DFT results

DFT (r2SCAN) gives ZrCoGe (No. 189) a magnetic moment per atom of 0.00 Bohr magnetons per atom.
DFT (r2SCAN) gives Tb2MnGa6 (Fm-3m) an average volume per atom of 18.4 Å³ per atom.
hybrid DFT (HSE06) gives RuAs3O9 (P-1) a magnitude of the largest Ru magnetic moment within atomic spheres of 0.65 Bohr magnetons.
DFT (r2SCAN) gives Cm(CN2)Cl (No. 11) a ΔE to next VB (same spin) of 0.02 eV.
r2SCAN+U predicts that Np2BrCl5 (No. 6) has an average volume per atom of 26.8 Å³ per atom.
r2SCAN+rVV10 gives CaAg2Bi2 (Cmcm) a bandwidth of hyperbolic dispersion of 0.00 eV and a mean interband ε″ (800–2500 nm) of 37.
r2SCAN shifted to the HSE06 gap predicts that magnesium arsenide (Mg3As2) (No. 137) has a long-wavelength index of refraction of 2.69, an optical dielectric constant of 7.24, a RI at 589 nm of 3.02, a zero-frequency electronic birefringence Δn(0) of 0.011, a 589 nm birefringence of 0.023 and a photon energy at which the direct absorption coefficient reaches 1 μm⁻¹ of 2.25 eV.
r2SCAN+rVV10 predicts that FrSbCl4 (C2/m) has a calculated energy band gap of 3.78 eV.